Simulation summary

formula, system, method, remark, dissociation energy D_0 [eV]
the gas-phase dissociation SF2Cl⁻ → SF2 + Cl⁻, -, ωB97M-V//ωB97X-D3(BJ), not checked against measurements, 0.97
gas-phase dissociation Si(O)MeF⁺ → SiMeF⁺ + O, -, ωB97M-V//ωB97X-D3(BJ), not checked against measurements, 4.51
gas-phase dissociation GeMe3(NH2)⁺ → GeMe3⁺ + NH2, -, ωB97M-V//ωB97X-D3(BJ), not checked against measurements, 1.60
H⁺ elimination from C2H3Cl⁺ in vacuum to yield CHClCH, parent molecule: chloroethylene, ωB97M-V//ωB97X-D3(BJ), not checked against measurements, 8.49
gas-phase dissociation HfEtCl⁺ (rearranged) → HfCl + C2H5⁺, -, ωB97M-V//ωB97X-D3(BJ), not checked against measurements, 4.23
gas-phase dissociation guan⁻ → (CH3)2NCNCH(CH3)2⁻ + NiPr, "parent molecule: the neutral radical of the N,N'-diisopropyl-2-dimethylamidoguanidinato ligand", ωB97M-V//ωB97X-D3(BJ), not checked against measurements, 4.32
the gas-phase dissociation Sn(NH2)4⁻ → Sn(NH2)3⁻ + NH2, -, ωB97M-V//ωB97X-D3(BJ), not checked against measurements, 1.16
the gas-phase dissociation Ge(OH)(acac)⁻ → Ge(acac)⁻ + OH, acac: acetylacetonato, ωB97M-V//ωB97X-D3(BJ), not checked against measurements; a ground state's spin is unsure, 4.45
the gas-phase dissociation HNO⁺ → NH + O⁺, -, ωB97M-V//ωB97X-D3(BJ), "not checked against measurements; unsure, as CCSD(T) disagrees", 8.77
the gas-phase dissociation BCl3⁺ → BCl2⁺ + Cl, -, ωB97M-V//ωB97X-D3(BJ), not checked against measurements, 0.96
F⁺ elimination from WO2F2⁺ in vacuum to yield WO2F, -, ωB97M-V//ωB97X-D3(BJ), not checked against measurements, 11.55
the gas-phase dissociation TaH2Cl3⁺ (rearranged) → TaH2Cl2⁺ + Cl, -, ωB97M-V//ωB97X-D3(BJ), not checked against measurements, 3.40